Within DFT-r2SCAN, the (10-1) surface of HfZr2C3 [C2/m] (ending in HfZr2C3 over HfZr2C3) is found to have a γ_surf of 1.8 J m-2.

Within r²SCAN+rVV10, the (110) surface of Cr4GeTe8 [F-43m] (ending in Te (out of CrTe2) over CrTe (out of CrTe2) and Cr2GeTe4) is found to have an E_vac − E_F of 5.1 eV.

Within DFT-r2SCAN, a dilute O solute on C's site in Ca4Ni3C5 [C2/m] is found to have an E_sol at the solubility limit of 3.30 eV and a ΔV of 0.4 Å³ per solute atom.

Within r²SCAN+rVV10 with HSE06 band edges, K at the Ba position (K_Ba) in BaSnS3 [Pnma, no. 62] (defect formation energy minimized over growth conditions) (remark: further charges may be stable) is found to have an energy of defect formation with the Fermi level at the gap centre of 0.39 eV.

B1 ScSb (111) (terminated by half a plane of Sc over Sb) was studied in r²SCAN+rVV10, where its γ_surf equals 1.6 J m-2.

CaBiO2F (001) [P21/m, no. 11] (terminated by Bi over O) was studied in DFT-r2SCAN, where its surface relaxation Δz of the outer Bi atoms (relative to the slab center, outward positive) equals -0.07 Å.

Pm on Zn's site in Zn4P6ON12 [I-43m] (in equilibrium with the phases into which the crystal would decompose) was studied in r²SCAN with HSE06 band edges (remark: further charges may be stable), where its formation energy at the VBM for charge state +1 equals 0.33 eV and its formation energy at the VBM for charge state 0 equals 4.23 eV.

A H interstitial defect (H_i) in Sr3ScP3 [P21/c, no. 14] was studied in r²SCAN+rVV10 with HSE06 band edges, where its charge-state transition level (1+/1−) referenced to the VBM equals 1.32 eV and its charge-state transition level (1+/1−) under the CBM equals 1.02 eV.

Within DFT-HSE06, Ba3GeO (100) [I4/mcm, no. 140] (terminated by Ba over BaGeO, from the bulk band edges) (remark: The ionisation energy lies outside the usual range, so it may be wrong) is found to have an electron affinity χ of 1.2 eV.

Interstitial H next to interstitial O in 4H-SiC [P63mc] was studied in DFT-r2SCAN (remark: at or just beyond a band edge in HSE06), where its charge-state transition level (1−/3−) referenced to the VBM equals 2.75 eV.

The Fe–Ge complex (Fe_Ga–Ge_Ga) in monoclinic Ga2O3 was studied in PBE0, where its charge-state transition level (2+/1+) referenced to the VBM equals 0.74 eV and its charge-state transition level (1+/0) referenced to the VBM equals 3.71 eV.

A Pr vacancy (V_Pr) in cuspidine-type Pr4Ga2O9 (reduced coordinates (0.17, 0.62, 0.57), position 4e) was studied in r²SCAN with HSE06 band edges (remark: further charges may be stable; 4f levels left out), where its charge-state transition level (1−/3−) referenced to the VBM equals 1.78 eV and its charge-state transition level (1−/3−) under the CBM equals 3.37 eV.

F at the O position (F_O) in BaZnO2 [P3121, no. 152] (defect formation energy minimized over growth conditions) was studied in r²SCAN with HSE06 band edges (remark: further charges may be stable), where its formation energy at the VBM for charge state +1 equals -1.66 eV.

Within DFT-r2SCAN, BaAu5 (10-10) [P6/mmm, no. 191] (terminated by half a plane of Au over BaAu) is found to have an E_vac − E_F of 3.5 eV.

An Al-on-N antisite (Al_N) in 4H-AlN [P63mc, no. 186] (crystallographic site 2a located at 0, 0, 0.31) was studied in r²SCAN with HSE06 band edges (remark: further charges may be stable), where its number of unpaired spins in charge state +4 equals 0.00, its number of unpaired spins in charge state +3 equals 1, its number of unpaired spins in charge state +2 equals 2, its number of unpaired spins in charge state +1 equals 1, its number of unpaired spins in charge state 0 equals 0.00 and its number of unpaired spins in charge state -1 equals 1.

The (010) surface of K2CdSb(SH)S3 [P-1] (ending in K over K and S, from the bulk band edges) was studied in DFT-HSE06, where its ionization potential equals 4.9 eV.

Within r²SCAN with HSE06 band edges, an O self-interstitial (O_i) in perovskite CaSnO3 is found to have a number of unpaired spins in charge state +2 of 0.00, a number of unpaired spins in charge state +1 of 1, a number of unpaired spins in charge state 0 of 0.00 and a number of unpaired spins in charge state -2 of 0.00.

Within DFT-HSE06, C14H9CuNO5 (100) [P21, no. 4] (terminated by H (out of C3H3) over H (out of CH), 2 C (out of C3H2), H, CH2 (out of C3H2), N, C, C (out of CH), C3H2 (out of C3H3) and C, from the bulk band edges) is found to have an ionization potential of 5.4 eV.

The (210) surface of Ca6ZrSe8 [Fm-3m] (ending in Se over 2 Ca (out of Ca4Se2), Se, ZrSe2 (out of Ca2ZrSe2) and Se, from the bulk band edges) was studied in DFT-HSE06, where its ionization potential equals 5.6 eV.

Ba8Ni6N7 (010) [C2/c, no. 15] (terminated by 2 Ba over 2 N) was studied in DFT-r2SCAN, where its surface relaxation Δz of the outer Ba atoms (relative to the slab center, outward positive) equals 0.04 Å.

An O vacancy (V_O) in α-SrSiO3 (8f (0.22, 0.41, 0.38)) was studied in DFT-HSE06 (remark: further charges may be stable), where its charge-state transition level (2+/1+) referenced to the VBM equals 1.64 eV, its charge-state transition level (2+/1+) under the CBM equals 4.78 eV, its charge-state transition level (1+/0) referenced to the VBM equals 2.91 eV and its charge-state transition level (1+/0) under the CBM equals 3.51 eV.

Zr hopping between interstitial positions in BN [P63/mmc, no. 194] (hexagonal, q=+2, unpaired electrons: 2) was studied in DFT-HSE06, where its migration barrier within the (0 0 1) plane equals 0.92 eV.

Within DFT-HSE06, F on O's site next to a vacancy of Al in α-Al2O3 [R-3c] is found to have a total spin moment for q = 0 of 2 μ_B, a total spin moment for q = -1 of 1 μ_B and a total spin moment for q = -2 of 0 μ_B.

Within r²SCAN with HSE06 band edges, S at the F position (S_F) in YSnF7 [P21/c, no. 14] (reduced coordinates (0.02, 0.74, 0.95), position 4e) (remark: further charges may be stable) is found to have a number of unpaired spins in charge state +3 of 0.00, a number of unpaired spins in charge state +2 of 1, a number of unpaired spins in charge state +1 of 0.00, a number of unpaired spins in charge state 0 of 1 and a number of unpaired spins in charge state -1 of 0.00.

The O–Sn complex (O_C–Sn_C) in cubic diamond (C) was studied in DFT-HSE06 (remark: shallow levels aren't counted), where its q_max (most positive stable charge) equals 2 e and its lowest stable charge state equals -2 e.

Within r²SCAN+rVV10 with HSE06 band edges, a S vacancy (V_S) in Bi3GaS6 [Cmc21, no. 36] (8b site (0.16, 0.03, 0.29), under growth conditions most favorable to the defect) (remark: further charges may be stable) is found to have an energy of defect formation with the Fermi level at the gap centre of 0.18 eV.

Al at the Sc position (Al_Sc) in Sc4C3 [I-43d, no. 220] (defect formation energy minimized over growth conditions) was studied in r²SCAN with HSE06 band edges, where its energy of defect formation with the Fermi level at the gap centre equals 1.02 eV.

Within DFT-HSE06, the Hf–vacancy complex (Hf_In–V_O) in bixbyite In2O3 is found to have a charge-state transition level (3+/2+) referenced to the VBM of 2.32 eV, a charge-state transition level (3+/2+) under the CBM of 0.28 eV, a charge-state transition level (2+/1+) referenced to the VBM of 2.37 eV and a charge-state transition level (2+/1+) under the CBM of 0.23 eV.

O on Bi's site in Ca2BiF [P21/c] was studied in r²SCAN+rVV10 with HSE06 band edges, where its zero-phonon transition energy for hole capture by the q = 0 defect equals 1.00 eV, its reorganization energy for hole capture by the q = 0 defect equals 0.40 eV, its mean energy of the phonons coupled to hole capture by a centre of charge 0 equals 24 meV, its Huang–Rhys factor S (lower bound, hole capture, q = 0) equals 16.6, its classical hole capture barrier (q = 0) equals 0.22 eV and its vertical emission energy for radiative hole capture by the 0 state equals 0.60 eV.

Within r²SCAN with HSE06 band edges, Al on Zn's site in Ca3Zn3Te2O12 [Ia-3d] (in the growth that favours it most) (remark: further charges may be stable) is found to have a formation energy at the VBM for charge state +1 of -2.77 eV.

Within r²SCAN with HSE06 band edges, Mg at the Na position (Mg_Na) in Na14Cd2O9 [P-3, no. 147] (Wyckoff site 6g, x = 0.04, y = 0.36, z = 0.09, growth conditions minimizing the defect's E_form) is found to have a formation energy at the VBM for charge state +1 of -1.31 eV and a formation energy at the VBM for charge state 0 of 1.48 eV.

Within DFT-r2SCAN, TiNb4 (113) [Fmmm, no. 69] (terminated by Nb over Nb and Ti) is found to have a mean of the two principal surface stresses (tension positive) of 1.3 N/m.